## fluorinated (-111)-oriented slab of monoclinic HfO2 with 18.3 × 10¹⁴ fluorine atoms per cm², reaction Hf* + 4 F* + H2(g) → Hf vacancy + HfHF3(g) + HF(g) at a top Hf atom (originally bonded to 6 F; already out on the surface, 6.3 Å from its lattice site), restructured surface, 1.31 nm² supercell
rev-vdW-DF2//r2SCAN+rVV10 results
remark: r2SCAN+rVV10 missed its lab check on which materials etch; the surface has many rebuilt forms, and lower ones may exist; the surface is metastable, as it has a lower form
net reaction energy per atom removed: 4.10 eV

## SnF4(s) (space group I4/mmm), etch reaction SnF4(s) + 2 C2H6(g) → SnF2(C2H5)2(g) + 2 HF(g)
rev-vdW-DF2//r2SCAN+rVV10 results
remark: only r2SCAN+rVV10 has a lab check's verdict
net reaction energy per atom removed: 2.36 eV

## (0001) facet of LaF3, reaction La* + 3 F* + 2 Hdmae(g) → La vacancy + LaF(dmae)2(g) + 2 HF(g) (dmae = 2-dimethylaminoethoxide) at a top La atom (originally bonded to 9 F), surface area of 1.33 nm² per cell
r2SCAN+rVV10 results
remark: this method missed its lab check on which materials etch
net reaction energy per atom removed: 6.57 eV

## CuCl2(s) (space group C2/m), etch reaction CuCl2(s) + 2 CF3COOH(g) → Cu(CF3COO)2(g) + 2 HCl(g)
RPBE//r2SCAN+rVV10 results
remark: only r2SCAN+rVV10 has a lab check's verdict
net reaction energy per atom removed: 1.12 eV

## (100) facet of HfF4, reaction Hf* + 4 F* + N2H4(g) → Hf vacancy + HfF4(N2H4)(g) at a top Hf atom (originally bonded to 6 F), surface area of 1.52 nm² per cell
ωB97M-V//r2SCAN+rVV10 results
remark: not checked against measurements
net reaction energy per atom removed: 2.57 eV

## bulk FeF3 (space group R-3c), etch reaction FeF3(s) + 3 Hacac(g) → Fe(acac)3(g) + 3 HF(g)
r2SCAN+rVV10 results
remark: another spin state is close in energy
net reaction energy per atom removed: 1.69 eV

## a-ZrF4, reaction Zr* + 4 F* + 2 CH3OH(g) → Zr vacancy + ZrF2(OCH3)2(g) + 2 HF(g) at a top Zr atom (originally bonded to 6 F), surface area of 1.39 nm² per cell
rev-vdW-DF2//r2SCAN+rVV10 results
remark: r2SCAN+rVV10 missed its lab check on which materials etch; one site of one small amorphous model
net reaction energy per atom removed: 3.16 eV

## fluorinated (110) surface of rutile SnO2 bearing 9.3 F atoms per nm², reaction Sn* + 4 F* + 2 Htfac(g) → Sn vacancy + SnF2(tfac)2(g) + 2 HF(g) (tfac = trifluoroacetylacetonate) at a top Sn atom (originally bonded to 5 O and 1 F), surface area of 1.29 nm² per cell
ωB97M-V//r2SCAN+rVV10 results
remark: r2SCAN+rVV10 missed its lab check on which materials etch; sensitive to the slab's thickness
net reaction energy per atom removed: 5.02 eV

## fivefold site on the (100) surface of ScF3, reaction Sc* + 3 F* + 3 NH3(g) → Sc vacancy + Sc(NH2)3(g) + 3 HF(g) at a top Sc atom (originally bonded to 5 F), surface area of 1.62 nm² per cell
RPBE//r2SCAN+rVV10 results
remark: r2SCAN+rVV10 missed its lab check on which materials etch; includes a rearrangement of the surface; the vacancy's form may be peculiar to r2SCAN+rVV10
net reaction energy per atom removed: 8.74 eV

## bulk Co (space group P63/mmc), etch reaction Co(s) + Hhfac(g) → Co(hfac)(g) + 0.5 H2(g)
rev-vdW-DF2//r2SCAN+rVV10 results
remark: only r2SCAN+rVV10 has a lab check's verdict
net reaction energy per atom removed: 2.86 eV

## BaF2(s) (space group Fm-3m), etch reaction BaF2(s) + CH3OH(g) → BaF(OCH3)(g) + HF(g)
rev-vdW-DF2//r2SCAN+rVV10 results
remark: only r2SCAN+rVV10 has a lab check's verdict
net reaction energy per atom removed: 4.41 eV

## α-AlF3(01-12) at the pentacoordinated surface site, reaction Al* + 3 F* + PEt3(g) → Al vacancy + AlF3(PEt3)(g) at a top Al atom (originally bonded to 5 F), surface area of 1.92 nm² per cell
ωB97M-V//r2SCAN+rVV10 results
remark: not checked against measurements
net reaction energy per atom removed: 3.82 eV